r2SCAN+D3(BJ) run on HfTaS2Se2 in P2/m, #10 finished: ΔH_f = -1.37 eV/atom
PBEsol run on Pd3Au3Ga2 in P-62m, #189 finished: ΔH_f = -0.38 eV/atom
PET-OMAD-S (machine-learned potential) run on YScRhPt in P4mm, #99 finished: ΔH_f = -1.04 eV/atom
LDA run on CuCdHgAlSe4 in I-4, #82 finished: ΔH_f = -0.50 eV/atom
r2SCAN run on Fe6Ga4Si3Ge5 in Amm2, #38 finished: ΔH_f = 0.05 eV/atom
LDA run on Ti13Ni2 in P-1, #2 (remark: doubtful: it includes the strain energy of another functional's geometry) finished: ΔH_f = -0.08 eV/atom
HSE06 run on MgCu2O3 in Pmmn (remark: doubtful: it includes the strain energy of another functional's geometry) finished: ΔH_f = -1.16 eV/atom
PBEsol run on HfZrTi2As2 in Cmcm, #63 finished: ΔH_f = -1.02 eV/atom
rev-vdW-DF2 run on MgBiO3 in R3 (remark: doubtful: it includes the strain energy of another functional's geometry) finished: ΔH_f = -1.84 eV/atom
SOGGA run on ZrSnS2Te2 in Pm, #6 (remark: doubtful: it includes the strain energy of another functional's geometry) finished: ΔH_f = -0.69 eV/atom
PBEsol run on CsK2CdF5 in Immm finished: ΔH_f = -2.57 eV/atom
r2SCAN run on Hf8FeCoZn2 in I4/mmm, #139 finished: ΔH_f = -0.17 eV/atom
r2SCAN run on Fe3CoPtNi5 in Pm (remark: doubtful: it includes the strain energy of another functional's geometry) finished: ΔH_f = -0.09 eV/atom
PBEsol run on Ti8Co3Ni in C2/m, #12 (remark: doubtful: it relaxed to a cell whose proportions differ from the given one's by over 8%) finished: ΔH_f = -0.31 eV/atom
MACE-MPA-0 (machine-learned potential) run on ordered Sn0.25Ge0.75 in R-3, #148 finished: ΔH_f = 0.11 eV/atom
PBEsol run on Pt2Sn3 in R-3c, #167 finished: ΔH_f = -0.47 eV/atom